DFT (r2SCAN) run on zinc-blende BP [F-43m], interstitial As, net charge -1 e finished: d(As–B) to the closest B atom = 1.94 Å, radial force constant of the shortest As–B pair = 14.7 eV/Å², separation of arsenic from its 2nd nearest neighbouring boron atom = 1.99 Å, radial As–B force constant k_r (2nd closest neighbouring B atom) = 12.1 eV/Å², d(As–P) to the closest P atom = 2.07 Å, radial force constant of the shortest As–P pair = 22.6 eV/Å²
DFT-PBEsol run on BN [F-43m], interstitial As, charge -1 (remark: from a small supercell, whose images affect the defect strongly) finished: As–B distance to the 2 nearest B neighbors = 1.83 Å, harmonic arsenic–boron stretch constant for the 2 closest boron atoms = 24.8 eV/Å², As–B distance (3rd nearest B atom) = 1.84 Å, spring constant for stretching between arsenic and the 3rd closest boron atom = 22.8 eV/Å², As–B distance (4th nearest B atom) = 1.86 Å, bond-stretching force constant k between As and its 4th closest B atom = 22.0 eV/Å²